DFT results

compound	case	functional	remark	F–N bond length [angstrom]	height relative to the topmost heavy atom of the surface before adsorption [angstrom]
a-SiO$_{2}$ (4.1 Si-CH$_{3}$/nm²)	F atom (in F2N; bonded to N; one of 2 alike) of reacted NF3 (split into CH3F2N (with CH3 from the slab, with no bond to the surface) and F (on Si)), surface coverage 0.69 nm⁻²	r²SCAN+rVV10	one small patch, and a learned potential made the glass; other products may be lower	1.42	2.5
clean C54 TiSi$_{2}$(001) surface	F atom (bonded to N; one of 3 alike) of intact adsorbed NF3, surface coverage 0.64 nm⁻²	r²SCAN+rVV10	the thin slab distorts; the surface is metastable, as it has a lower form; at best metastable, as a reacted form is lower	1.38	3.0